Simulation summary

Cr4Se5S3 (space group Cm) by TASK → effective mass of electrons 1.42 mₑ
TiTaZrAl5 (space group P4/mmm) by AM05 → near-Fermi-level density of states (DOS, window half-width ≈ 0.2 eV) 0.391 states/eV per atom
scandium indium nitride (Sc6InN7) (space group Immm) by HISS → calculated band-gap energy 1.99 eV
Sr-Ba-In compound Sr2BaIn (space group P4mm) by r²SCAN → heat of formation -0.29 eV/atom